MACE-MPA-0 (machine-learned potential) run on Li2Sc2SiGe3O12 (space group P1) finished: atomic volume = 12.3 Å³ per atom